r2SCAN meta-GGA predicts that 197Au Mössbauer spectroscopy of rhombohedral Ni₃AuGe₆ in R3̄m, #166 has a Mössbauer quadrupole splitting of gold of -2.71 mm/s, an EFG Vzz (Au) of -25.6 ×10²¹ V/m² and a gold electric field gradient (EFG) asymmetry parameter of 0.00.
r2SCAN meta-GGA gives 197Au Mössbauer spectroscopy of monoclinic Sr₄Au₂In₅ in P2/m, #10 a Mössbauer quadrupole splitting of gold of 3.27 mm/s, an EFG Vzz (Au) of 30.6 ×10²¹ V/m² and a gold electric field gradient (EFG) asymmetry parameter of 0.21.
r2SCAN meta-GGA predicts that 193Ir Mössbauer spectroscopy of tetragonal Ir₂InB₂ in I4/mmm, #139 has a Mössbauer quadrupole splitting of iridium of -0.77 mm/s, an EFG Vzz (Ir) of -4.98 ×10²¹ V/m² and an iridium electric field gradient (EFG) asymmetry parameter of 0.00.
r2SCAN meta-GGA gives 193Ir Mössbauer spectroscopy of orthorhombic TaNiIr in Cmcm, #63 a Mössbauer quadrupole splitting of iridium of -1.88 mm/s, an EFG Vzz (Ir) of -10.8 ×10²¹ V/m² and an iridium electric field gradient (EFG) asymmetry parameter of 0.91.
r2SCAN meta-GGA predicts that the 197Au Mössbauer spectrum of Zr4IrAu in F-43m has a Mössbauer quadrupole splitting of gold of 1.51 mm/s, an EFG Vzz (Au) of 14.2 ×10²¹ V/m² and a gold electric field gradient (EFG) asymmetry parameter of 0.00.
r2SCAN meta-GGA gives 197Au Mössbauer spectroscopy of tetragonal Sc₄Co₃Au in P4/mmm, #123 a Mössbauer quadrupole splitting of gold of 0.11 mm/s, an EFG Vzz (Au) of 1.04 ×10²¹ V/m² and a gold electric field gradient (EFG) asymmetry parameter of 0.00.
r2SCAN meta-GGA predicts that the 197Au Mössbauer spectrum of Zr3IrPtAuZn3 in P-6 has a Mössbauer quadrupole splitting of gold of 2.22 mm/s, an EFG Vzz (Au) of 20.9 ×10²¹ V/m² and a gold electric field gradient (EFG) asymmetry parameter of 0.00.
r2SCAN meta-GGA predicts that 197Au Mössbauer spectroscopy of orthorhombic Ti₂MoAu₂ in Cmmm, #65 has a Mössbauer quadrupole splitting of gold of -3.40 mm/s, an EFG Vzz (Au) of -28.4 ×10²¹ V/m² and a gold electric field gradient (EFG) asymmetry parameter of 0.91.
r2SCAN meta-GGA predicts that 193Ir Mössbauer spectroscopy of tetragonal Li₂IrPdN in P4/mmm, #123 has a Mössbauer quadrupole splitting of iridium of -5.46 mm/s, an EFG Vzz (Ir) of -35.4 ×10²¹ V/m² and an iridium electric field gradient (EFG) asymmetry parameter of 0.00.
r2SCAN meta-GGA predicts that the 193Ir Mössbauer spectrum of MnIrAl2 in I4/mmm has a Mössbauer quadrupole splitting of iridium of 2.67 mm/s, an EFG Vzz (Ir) of 17.3 ×10²¹ V/m² and an iridium electric field gradient (EFG) asymmetry parameter of 0.00.
r2SCAN meta-GGA gives 197Au Mössbauer spectroscopy of tetragonal Sc₂Pd₉Au in P4/mmm, #123 a Mössbauer quadrupole splitting of gold of 0.17 mm/s, an EFG Vzz (Au) of 1.59 ×10²¹ V/m² and a gold electric field gradient (EFG) asymmetry parameter of 0.00.
r2SCAN meta-GGA predicts that 193Ir Mössbauer spectroscopy of orthorhombic ScNiIrZn in Pmmm, #47 has a Mössbauer quadrupole splitting of iridium of -3.08 mm/s, an EFG Vzz (Ir) of -19.7 ×10²¹ V/m² and an iridium electric field gradient (EFG) asymmetry parameter of 0.30.
r2SCAN meta-GGA gives the 197Au Mössbauer spectrum of MgAu2Sb in P4/mmm a Mössbauer quadrupole splitting of gold of -2.31 mm/s, an EFG Vzz (Au) of -21.8 ×10²¹ V/m² and a gold electric field gradient (EFG) asymmetry parameter of 0.02.
r2SCAN meta-GGA predicts that 197Au Mössbauer spectroscopy of tetragonal SrAuIn₃ in I4mm, #107 has a Mössbauer quadrupole splitting of gold of -0.99 mm/s, an EFG Vzz (Au) of -9.32 ×10²¹ V/m² and a gold electric field gradient (EFG) asymmetry parameter of 0.00.
r2SCAN meta-GGA predicts that the 197Au Mössbauer spectrum of CaAuZn2Si in I4mm has a Mössbauer quadrupole splitting of gold of -2.19 mm/s, an EFG Vzz (Au) of -20.7 ×10²¹ V/m² and a gold electric field gradient (EFG) asymmetry parameter of 0.00.
r2SCAN meta-GGA predicts that the 197Au Mössbauer spectrum of Ca5Au2Ga in I4/mcm has a Mössbauer quadrupole splitting of gold of -1.65 mm/s, an EFG Vzz (Au) of -15.5 ×10²¹ V/m² and a gold electric field gradient (EFG) asymmetry parameter of 0.06.
r2SCAN meta-GGA gives 193Ir Mössbauer spectroscopy of hexagonal La₃IrPt₂Ga₃ in P6̄2m, #189 a Mössbauer quadrupole splitting of iridium of -3.21 mm/s, an EFG Vzz (Ir) of -20.8 ×10²¹ V/m² and an iridium electric field gradient (EFG) asymmetry parameter of 0.00.
r2SCAN meta-GGA gives 193Ir Mössbauer spectroscopy of triclinic La₃MgIr in P1̄, #2 a Mössbauer quadrupole splitting of iridium of 4.67 mm/s, an EFG Vzz (Ir) of 27.2 ×10²¹ V/m² and an iridium electric field gradient (EFG) asymmetry parameter of 0.85.
r2SCAN meta-GGA gives the 197Au Mössbauer spectrum of Sr2CuAu in P21/m a Mössbauer quadrupole splitting of gold of 1.74 mm/s, an EFG Vzz (Au) of 15.1 ×10²¹ V/m² and a gold electric field gradient (EFG) asymmetry parameter of 0.74.
r2SCAN meta-GGA gives the 193Ir Mössbauer spectrum of MnRh2Ir in I4/mmm a Mössbauer quadrupole splitting of iridium of -0.21 mm/s, an EFG Vzz (Ir) of -1.36 ×10²¹ V/m² and an iridium electric field gradient (EFG) asymmetry parameter of 0.00.
r2SCAN meta-GGA gives 197Au Mössbauer spectroscopy of hexagonal AuCd₃ in P6₃cm, #185 a Mössbauer quadrupole splitting of gold of -0.78 mm/s, an EFG Vzz (Au) of -7.37 ×10²¹ V/m² and a gold electric field gradient (EFG) asymmetry parameter of 0.06.
r2SCAN meta-GGA predicts that 193Ir Mössbauer spectroscopy of monoclinic Zr₄Ir₂In₅ in P2/m, #10 has a Mössbauer quadrupole splitting of iridium of 5.16 mm/s, an EFG Vzz (Ir) of 32.5 ×10²¹ V/m² and an iridium electric field gradient (EFG) asymmetry parameter of 0.43.
r2SCAN meta-GGA gives 193Ir Mössbauer spectroscopy of monoclinic La₄NiIr₂ in C2/m, #12 a Mössbauer quadrupole splitting of iridium of -4.08 mm/s, an EFG Vzz (Ir) of -26.4 ×10²¹ V/m² and an iridium electric field gradient (EFG) asymmetry parameter of 0.12.
r2SCAN meta-GGA predicts that 197Au Mössbauer spectroscopy of rhombohedral La₂Rh₃Au in R3̄m, #166 has a Mössbauer quadrupole splitting of gold of -3.41 mm/s, an EFG Vzz (Au) of -32.1 ×10²¹ V/m² and a gold electric field gradient (EFG) asymmetry parameter of 0.00.
r2SCAN meta-GGA predicts that the 197Au Mössbauer spectrum of NiPd4Au in Pmmm has a Mössbauer quadrupole splitting of gold of -0.30 mm/s, an EFG Vzz (Au) of -2.70 ×10²¹ V/m² and a gold electric field gradient (EFG) asymmetry parameter of 0.62.
r2SCAN meta-GGA predicts that the 197Au Mössbauer spectrum of Sr3AuAl3Si2 in P-62m has a Mössbauer quadrupole splitting of gold of 0.15 mm/s, an EFG Vzz (Au) of 1.44 ×10²¹ V/m² and a gold electric field gradient (EFG) asymmetry parameter of 0.00.
r2SCAN meta-GGA predicts that 193Ir Mössbauer spectroscopy of orthorhombic ScIrZn₂ in Pmmn, #59 has a Mössbauer quadrupole splitting of iridium of 2.10 mm/s, an EFG Vzz (Ir) of 13.5 ×10²¹ V/m² and an iridium electric field gradient (EFG) asymmetry parameter of 0.21.
r2SCAN meta-GGA gives 193Ir Mössbauer spectroscopy of monoclinic IrPt₅Zn₆ in P2/m, #10 a Mössbauer quadrupole splitting of iridium of 2.97 mm/s, an EFG Vzz (Ir) of 19.1 ×10²¹ V/m² and an iridium electric field gradient (EFG) asymmetry parameter of 0.23.
r2SCAN meta-GGA predicts that the 197Au Mössbauer spectrum of SrAuScSe3 in Pnma has a Mössbauer quadrupole splitting of gold of 1.62 mm/s, an EFG Vzz (Au) of 15.3 ×10²¹ V/m² and a gold electric field gradient (EFG) asymmetry parameter of 0.08.
r2SCAN meta-GGA predicts that 193Ir Mössbauer spectroscopy of tetragonal Ca₂RuIrSi₂ in P4̄m2, #115 has a Mössbauer quadrupole splitting of iridium of 3.25 mm/s, an EFG Vzz (Ir) of 21.1 ×10²¹ V/m² and an iridium electric field gradient (EFG) asymmetry parameter of 0.00.
r2SCAN meta-GGA predicts that 193Ir Mössbauer spectroscopy of monoclinic Ba₈IrPt₂ in C2/m, #12 has a Mössbauer quadrupole splitting of iridium of -0.75 mm/s, an EFG Vzz (Ir) of -4.55 ×10²¹ V/m² and an iridium electric field gradient (EFG) asymmetry parameter of 0.65.
r2SCAN+rVV10 gives 197Au Mössbauer spectroscopy of triclinic CsAg₂AuBr₈ in P1̄, #2 a Mössbauer quadrupole splitting of gold of 0.55 mm/s, an EFG Vzz (Au) of 4.76 ×10²¹ V/m² and a gold electric field gradient (EFG) asymmetry parameter of 0.77.